adsorbed Al atom on Al/Ru-terminated RuAl(211) (CsCl structure), unreconstructed surface
functional: RPBE
remark: not checked against measurements; this ideal face wouldn't be stable in equilibrium; uses lower magnetic states in which it wasn't relaxed
300 °C effective formation energy referred to the bulk crystal at stoichiometry: -0.31 eV

aluminum arsenide (F-43m), coherent (111) twin boundary, rotational twin, under 2% in-plane biaxial compression
functional: HSE06 on r²SCAN geometries
remark: not checked against measurements
planar fault energy: 5.8 mJ/m²

Se site substituted by O<sub>2</sub> in free-standing 2D 1T-SnSe<sub>2</sub>
functional: DFT-HSE06
remark: the same atoms are lower as another defect; such values missed their lab check
(2+/0) charge transition level above the VBM: 0.26 eV
(2+/0) charge transition level below the CBM: 1.26 eV
(+2/0) transition level referenced to vacuum: -6.32 eV

MoO(C<sub>6</sub>H<sub>6</sub>)* dissociation to Mo(C<sub>6</sub>H<sub>6</sub>)* + O* at the (110) surface of molybdenum
functional: r²SCAN+rVV10//rev-vdW-DF2
remark: this method puts whole depositions too far uphill
reaction energy with each species adsorbed separately: -0.14 eV

an antiparallel bilayer of HfS2 sliding from AbC AcB to AbC BaC stacking, at +2% biaxial strain, sites lettered from the bottom, anions in capitals
functional: DFT (LDA)
remark: not checked against measurements; the LDA lacks long-range dispersion
interlayer adhesion energy: 9.97 meV/Å²

gaseous GaH3(SMe2), name: (dimethyl sulfide)trihydridogallium
functional: ωB97X-D3(BJ)
Hirshfeld charge q(Ga): 0.17 e
Hirshfeld partial charge of each terminal H ligand at the Ga center: -0.15 e
Hirshfeld charge on the dimethyl sulfide ligand: 0.30 e

boron nitride (F-43m), phosphorus substituting for boron (P<sub>B</sub>), charge-neutral
functional: DFT-r2SCAN
d(P–B) to the closest B atom: 1.88 Å
bond-stretching force constant k between P and its nearest B neighbor: 15.7 eV/Å²

PdHfGe (P2<sub>1</sub>/m), r2SCAN-relaxed structure, b < a < c
functional: LAK + Boltzmann transport with a constant mean free path
remark: not checked against measurements
orbital MR (B ⊥ I, Bλ = 100 T nm, three-axis average): 3.1 %
orbital MR (B ⊥ I, Bλ = 1000 T nm, three-axis average): 81 %
orbital LMR at B × MFP = 100 T nm (mean of three axes): 1.8 %
orbital LMR at B × MFP = 1000 T nm (mean of three axes): 30 %

amorphous SiO2 with 4.1 OH per nm², reaction O-[C3H9Si]* + MoOCl4 → O-MoCl4(O[C3H9Si])* at a full inhibitor layer of (dimethylamino)trimethylsilane (bound by SiMe3(NMe2) + H* → SiC3H9* + C2H7N; 2.8 per nm²), 1.45 nm² cell
functional: r²SCAN+rVV10
remark: one patch of a glass that a learned potential made; the slab has a lower form
Bader charge of the reacting Si atom at the transition state: 2.95 e
Bader charge of the reacting Mo atom at the transition state: 2.48 e

oxygen vacancy with incorporated sulfur near the interface between amorphous HfO<sub>2</sub> and the amorphous In<sub>2</sub>O<sub>3</sub> beneath it, 2.0 Å deep in a-HfO<sub>2</sub>, measured from interface 1
functional: DFT-HSE06
remark: one site in one model; this method missed its lab check
isotropic 33S hyperfine parameter at the most spin-polarized atom in charge state +1: 108.5 MHz

bulk crystalline In<sub>2</sub>O<sub>3</sub> (Ia-3), etch reaction 1/2 In2O3(s) + 3 HCl(g) + 2 CO(g) → InCl3(CO)2(g) + 1.5 H2O(g)
functional: ωB97M-V//r²SCAN+rVV10
remark: only r2SCAN+rVV10 has a lab check's verdict
energy change of the overall reaction per etched atom: -0.77 eV

electron-impact ion-pair formation from gas-phase Te(CF<sub>3</sub>)Cl giving Te(CF<sub>3</sub>)⁺ and Cl⁻
functional: r²SCAN-D4//ωB97X-D3(BJ)
remark: not checked against measurements
thermodynamic energy threshold E<sub>thr</sub> at 0 K: 8.17 eV

α-quartz germanium dioxide, arsenic substituting for germanium (As<sub>Ge</sub>)
functional: DD-RSH-CAM
remark: the host's gap may be too wide; this method missed its lab check
(1+/1-) charge transition level above the VBM: 6.46 eV
(1+/1-) charge transition level below the CBM: 2.21 eV

amorphous In-Ga-Zn oxide (In:Ga:Zn = 4:2:3), O atom (bonded to 4 In; 2.87 Å from the defect) at an O vacancy holding one H (charge +1; as H on metal; the missing O was bonded to 2 In and 1 Zn; nearest metals In at 2.0 Å, Zn at 2.1 Å, In at 2.1 Å, Ga at 3.5 Å and In at 3.5 Å)
functional: HSE06 on r²SCAN geometries
remark: such values missed their lab check; a learned potential made the glass
oxygen-17 quadrupolar coupling C_Q: 2.55 MHz

gas-phase dissociative ionization e⁻ + Ru(dmpd)2 → Ru(dmpd)⁺ + dmpd + 2 e⁻, dmpd: 2,4-dimethylpentadienyl
functional: ωB97M-V//ωB97X-D3(BJ)
remark: not checked against measurements
thermodynamic energy threshold E<sub>thr</sub> at 0 K: 10.32 eV

diamond cubic Si (Fd-3m), interstitial H, charge 0, spin 1/2, about D3d symmetry, nucleus: Si with 4 Si at 2.35 to 2.36 Å, 4.46 Å from the atom with the most spin, mean of 6 alike
functional: r²SCAN on HSE06 geometries
remark: this charge is never the stable one; probably depends on the cell's size
N↑ − N↓ in the atom's Voronoi cell: 0.003 electrons